formula & symmetry & functional & result \\
\hline
monoclinic KThO(AsO$_{4}$) & C2/c & r2SCAN shifted to the HSE06 gap & static refractive index n(0) 1.71; ε$_{inf}$ 2.93; real refractive index (589 nm) 1.73; birefringence in the long-wavelength limit 0.074; Δn at 589 nm 0.078; constringence 50 \\
MgNiIr & Imma & DFT (r2SCAN) & ε$_{2}$^inter(3 eV) 9.8; ε$_{2}$^inter(5 eV) 6.2 \\
monoclinic Ba$_{2}$MgBr$_{6}$ & P2$_{1}$/c & r2SCAN+rVV10 shifted to the HSE06 gap & static refractive index n(0) 1.86; ε$_{inf}$ 3.45; real refractive index (589 nm) 1.89; birefringence in the long-wavelength limit 0.014; Δn at 589 nm 0.014; constringence 34 \\
orthorhombic Sc$_{3}$MnGa$_{2}$ & Cmmm & DFT (r2SCAN) & electronic density of states at the Fermi level N(E$_{F}$) 0.72 per eV per atom \\
tetragonal Cs$_{2}$AlHF$_{4}$ & P4/mmm & DFT (r2SCAN) & average electron effective mass 0.87 m_0 \\
tetragonal KLi$_{2}$AgBr$_{4}$ & I$\bar{4}$2m & r2SCAN+rVV10 shifted to the HSE06 gap & refractive index perpendicular to the c axis at 589 nm 1.70; n$_{c}$(589 nm) 1.73 \\
monoclinic RbPuGeSe$_{3}$ & P2$_{1}$/m & r2SCAN+rVV10 & magnetization 0.31 T \\
dipotassium hexachloroplatinate & No. 87 & r2SCAN+rVV10 & cohesive energy including spin-orbit coupling 3.20 eV/atom \\
orthorhombic La$_{3}$NiSi$_{3}$ & Imm2 & DFT (r2SCAN) & average net Bader charge per La atom 1.33 e; average net Bader charge per Ni atom -0.80 e; average net Bader charge per Si atom -1.06 e \\
Co2Pd & I4/mmm & r2SCAN + spin-orbit coupling & magnetocrystalline anisotropy constant 2.69 MJ/m³; magnetocrystalline anisotropy (MCA) 0.32 meV per magnetic atom; μ₀H_a 5.2 T; κ (magnetic hardness) 1.42; upper bound on (BH)_max 334 kJ/m³; spin-only saturation magnetization μ₀M_s 1.30 T \\
orthorhombic SrNiGe$_{2}$ & Cmcm & DFT (r2SCAN) & bandwidth of hyperbolic dispersion 0.00 eV; mean imaginary part of the interband dielectric function from 800 to 2500 nm 24 \\
monoclinic Y$_{3}$Ni$_{2}$Si$_{4}$ & C2/m & DFT (r2SCAN) & shear modulus 64.4 GPa; Young's modulus 162 GPa; Poisson's ratio (μ) 0.26; calculated density 4.98 g/cm3; bulk modulus under hydrostatic loading 108 GPa; universal elastic anisotropy index 0.21 \\
rhombohedral CdAlSbSe & R3m & r2SCAN + spin-orbit coupling & valence-band spin-splitting energy 0.00 meV; conduction-band spin splitting 0.00 meV; linear spin-splitting coefficient of the conduction band 0.11 eV Å \\
orthorhombic NiRh$_{2}$S$_{2}$ & Ibam & DFT (r2SCAN) & plasma energy ħω_p 1.44 eV; rms band velocity at the Fermi level 2.21 ×10⁵ m/s; product of electrical resistivity ρ and carrier mean free path λ 55.7 ×10⁻¹⁶ Ω m²; plasma frequency along the direction where it is lowest 1.27 eV; Drude plasma energy (maximum over directions) 1.59 eV; best-axis ρλ 45.3 ×10⁻¹⁶ Ω m² \\
tetragonal Ba$_{2}$PdZn$_{3}$Ge$_{4}$ & P$\bar{4}$m2 & DFT (r2SCAN) & ε$_{2}$^inter(0.5 eV) 67; ε$_{2}$^inter(0.75 eV) 52; ε$_{2}$^inter(1 eV) 37; ε$_{2}$^inter(1.25 eV) 15; ε$_{2}$^inter(1.5 eV) 11; ε$_{2}$^inter(2 eV) 14 \\
NiIn2PuO8 & C2/m & r2SCAN+U & formation enthalpy -1.82 eV/atom \\